According to r2SCAN+D3(BJ)-ATM, a (010)-oriented Al1 As1 Ga2 Se3 surface (Cm, #8) (5.8 Å thick film) (remark: doubtful: the cell's symmetry or starting geometry may have kept it from a lower structure) has a γ_surf of 0.66 J/m^2. At the r2SCAN level, a (010)-oriented Ag1 W5 surface (Cmmm, #65) (13.9 Å thick film) shows a γ_surf of 4.38 J/m^2. At the HSEsol level, a (110)-oriented Mo5 Nb4 Ti1 surface (P4/mmm, #123) (6.8 Å thick film) (remark: doubtful: it includes the strain energy of another functional's geometry) shows a γ_surf of 3.02 J/m^2. According to SOGGA, a (010)-oriented ordered TiTa₀.₅Nb₁.₅ surface (P1̄, #2) (10.7 Å thick film) (remark: doubtful: it includes the strain energy of another functional's geometry) has a γ_surf of 2.50 J/m^2. According to r2SCAN, a (101)-oriented Al5 Ni3 Pt2 surface (P4/mmm, #123) (5.8 Å thick film) has a γ_surf of 2.09 J/m^2. At the PBEsol level, a (101̄0)-oriented Cr1 Mo2 N4 Ru1 surface (P3̄m1, #164) (4.9 Å thick film) (remark: doubtful: the reference from which the result counts may be unsound) shows a γ_surf of 1.45 J/m^2. At the PET-OMat-S (machine-learned potential) level, the (010) surface of BaCu2Ga5 (Immm) (10.6 Å film) shows a γ_surf of 0.76 J/m^2. At the r2SCAN level, a (112̄0)-oriented ordered Mg₀.₂₅Cd₀.₇₅Se₀.₇₅Te₀.₂₅ surface (P3m1, #156) (8.7 Å thick film) shows a γ_surf of 0.31 J/m^2. According to r2SCAN+rVV10, a (010)-oriented Co1 Sc1 Si2 Ti1 surface (C2/m, #12) (5.8 Å thick film) has a γ_surf of 2.54 J/m^2. According to r2SCAN+D3(BJ)-ATM, a (010)-oriented Ge1 Pd1 Zr1 surface (Pnma, #62) (7.9 Å thick film) (remark: doubtful: it includes the strain energy of another functional's geometry) has a γ_surf of 2.38 J/m^2. At the MACE-MPA-0 (machine-learned potential) level, a (101)-oriented Co2 In1 Nb2 surface (P4/mbm, #127) (4.2 Å thick film) shows a γ_surf of 2.02 J/m^2. At the PET-OMat-S (machine-learned potential) level, a (101̄0)-oriented Cr1 Ru2 surface (P6₃/mmc, #194) (10.7 Å thick film) shows a γ_surf of 2.61 J/m^2. According to HSE06, a (110)-oriented Ir1 Ta8 surface (I4/mmm, #139) (6.8 Å thick film) (remark: doubtful: it includes the strain energy of another functional's geometry) has a γ_surf of 2.98 J/m^2. At the HSE06 level, the (101) surface of CaNi4Sb2 (I4/mcm) (13.5 Å film) (remark: doubtful: it includes the strain energy of another functional's geometry) shows a γ_surf of 1.26 J/m^2. According to HSE06, a (101)-oriented Ba3 In2 O4 S2 surface (I4/mmm, #139) (4.2 Å thick film) has a γ_surf of 0.71 J/m^2. According to PBEsol, a (100)-oriented Nb5 Sn1 surface (Cmmm, #65) (4.6 Å thick film) has a γ_surf of 2.07 J/m^2.